Computed values

Calculations on LaScO3 [Pnma] with r²SCAN (remark: a coarse k-mesh leaves it low) yield a high-frequency dielectric constant of 4.6.